* BaSi7P10 (space group P1), -1.6% biaxial strain in the (001) plane: DFT-HSE06 mean atomic volume 20 Å³ per atom